DFT results

We ran GGA-PBEsol on a neutral Mg vacancy in MgVCrO4 (Imma) (28-atom cell, from the pure elements) and found that its defect formation energy is 3.54 eV.

When a neutral Ta vacancy in TaWC (P3m1) (27-atom cell, from the pure elements) is calculated with MS2 (remark: doubtful: it includes the strain energy of another functional's geometry), the defect formation energy is 4.64 eV.

We ran MACE-MPA-0+D3(BJ) (machine-learned potential) on the neutral S(i) defect in ordered AlSe0.5S0.5 (No. 187) (72-atom supercell, referenced to the pure elements) and found that its defect formation energy is -1.24 eV.

We ran GGA-PBEsol on the neutral V(Cu) defect (4-fold site) in LuBa2Cu3O6 (No. 123) (48-atom supercell, referenced to the pure elements) (remark: doubtful) and found that its defect formation energy is 0.94 eV.

When a neutral O vacancy (site 8 of 8) in Ba3Al2TiO8 (Cm) (28-atom cell, from the pure elements) is calculated with GGA-PBEsol, the defect formation energy is 5.81 eV.

We ran BLYP on the neutral V(Mn) defect in 4H-BaMnO3 (40-atom supercell, referenced to the pure elements) (remark: not the ground state; doubtful: it includes the strain energy of another functional's geometry) and found that its defect formation energy is 5.62 eV.

We ran r2SCAN+rVV10 on the neutral V(O) defect (next to 1 Al, 1 Sc and 2 Y) in Y2ScAlO6 (No. 146) (40-atom supercell, referenced to the pure elements) and found that its defect formation energy is 7.14 eV.

When a neutral Al-on-Sc antisite (site 2 of 2) in Sc2YAlO6 (Cm) (30-atom cell, from the pure elements) is calculated with MACE-MPA-0+D3(BJ) (machine-learned potential), the defect formation energy is 1.54 eV.

We ran GGA-PBE on the neutral H(i) defect in PbSnSSe (No. 160) (28-atom supercell, referenced to the pure elements) (remark: doubtful) and found that its defect formation energy is 0.94 eV.

We ran GGA-PBE on the neutral B(i) defect in L12 PdAu3 (No. 221) (supercell of 32 atoms, under gold-rich conditions) (remark: doubtful: it includes the strain energy of another functional's geometry) and found that its defect formation energy is 0.96 eV.

We ran GGA-PBE on the neutral V(Te) defect (site 1 of 6) in a sheet of BiSb3Te6 (20-atom supercell, referenced to the pure elements) (remark: doubtful: it includes the strain energy of another functional's geometry) and found that its defect formation energy is 1.19 eV.

When the neutral V(Ge) defect (site 2 of 2) in Ge3As4 (No. 159) (supercell of 28 atoms, under germanium-rich conditions) is calculated with GGA-PBEsol, the defect formation energy is 0.69 eV.

When the neutral S(V) defect in WVS2Se2 (No. 156) (24-atom supercell, referenced to the pure elements) is calculated with PBE+D3(BJ), the defect formation energy is 4.30 eV.

We ran LDA on the neutral V(Si) defect (site 3 of 4) in ordered Ge0.6Si0.4 (No. 8) (supercell of 30 atoms, under silicon-rich conditions) (remark: doubtful: it includes the strain energy of another functional's geometry) and found that its defect formation energy is 3.55 eV.

We ran MACE-MPA-0 (machine-learned potential) on the neutral Al(Co) defect in CoAl (No. 198) (supercell of 32 atoms, under aluminum-rich conditions) and found that its defect formation energy is -0.78 eV.

We ran GGA-PBE on a neutral Te vacancy (6-fold site) in a sheet of Sb2Te3 (under -2% of biaxial strain in its plane, 45-atom cell, Sb-rich) and found that its defect formation energy is 1.32 eV.

We ran LAK on the neutral Si(Ti) defect in TiNiSi4 (No. 166) (24-atom supercell, referenced to the pure elements) (remark: doubtful: it includes the strain energy of another functional's geometry) and found that its defect formation energy is 3.97 eV.

When the neutral F(i) defect in InAlO3 (No. 155) (40-atom supercell, referenced to the pure elements) is calculated with LDA (remark: doubtful: it includes the strain energy of another functional's geometry), the defect formation energy is 0.19 eV.

We ran MACE-MPA-0 (machine-learned potential) on the neutral V(Hf) defect (site 2 of 2) in ordered Hf0.6Zr0.4N (No. 12) (30-atom supercell, referenced to the pure elements) and found that its defect formation energy is 2.37 eV.

When a neutral Si vacancy (next to 4 Ge, 1 Si and 5 W) in WGeSi (Pm) (24-atom cell, from the pure elements) is calculated with GGA-PBE, the defect formation energy is 1.82 eV.

We ran GGA-PBEsol on a neutral In vacancy (next to 4 As) in InAlAsSb (P3m1) (36-atom cell, from the pure elements) and found that its defect formation energy is 2.86 eV.

When the neutral V(Ti) defect in a sheet of TiS3 (supercell of 32 atoms, under sulfur-rich conditions) is calculated with GGA-PBEsol, the defect formation energy is 2.46 eV.

When a neutral C vacancy in Ti2HfCN2 (P-3m1) (24-atom cell, from the pure elements) is calculated with AM05 (remark: doubtful: it includes the strain energy of another functional's geometry), the defect formation energy is 1.24 eV.

When the neutral V(In) defect (next to 6 In and 6 Sc) in ScNbInC (No. 187) (32-atom supercell, referenced to the pure elements) is calculated with PET-OMat-S (machine-learned potential), the defect formation energy is 1.59 eV.

When a neutral Mo vacancy in KMo3Se3 (P63/m) (28-atom cell, from the pure elements) is calculated with vdW-DF-cx (remark: doubtful: it includes the strain energy of another functional's geometry), the defect formation energy is 2.32 eV.

We ran SevenNet-0 (machine-learned potential) on the neutral V(Ge) defect in ordered Ge0.5Si0.5O2 (No. 65) (24-atom supercell at +1.6% (001) epitaxial strain ({001} in tetragonal indexing), pure-element chemical potentials) and found that its defect formation energy is 10.65 eV.

When a neutral Mo-on-Te antisite (site 2 of 3) in WMoSeTe3 (P3m1) (24-atom cell, from the pure elements) is calculated with GGA-PBE (remark: doubtful: it includes the strain energy of another functional's geometry), the defect formation energy is 3.40 eV.

When the neutral V(F) defect in rutile MgF2 (supercell of 24 atoms, under fluorine-rich conditions) is calculated with GGA-PBE, the defect formation energy is 6.79 eV.

We ran GGA-PBEsol on the neutral V(Te) defect (site 4 of 4) in Cd2Zn3SeTe4 (No. 8) (30-atom supercell, referenced to the pure elements) (remark: doubtful) and found that its defect formation energy is 3.03 eV.

When the neutral V(Si) defect (site 2 of 6) in SnGeSi10 (No. 8) (36-atom supercell, referenced to the pure elements) is calculated with SCAN (remark: doubtful: it includes the strain energy of another functional's geometry), the defect formation energy is 2.52 eV.

When the neutral Hg(Cd) defect (site 3 of 5) in Cd5HgS6 (No. 156) (36-atom supercell, referenced to the pure elements) is calculated with PET-MAD-S 1.6 (machine-learned potential), the defect formation energy is 1.22 eV.

We ran GGA-PBEsol on the neutral V(Si) defect (site 8 of 9) in Si9C (No. 160) (supercell of 40 atoms, under carbon-rich conditions) and found that its defect formation energy is 2.91 eV.